Computed values

- CsThPd₄Si₂P₂ (space group No. 123): DFT-r2SCAN shear modulus 28 GPa, Young's modulus (Y) 73 GPa
- Rb2BaAu4 (space group I-42d), (101) surface: DFT-r2SCAN surface energy 0.26 J m⁻²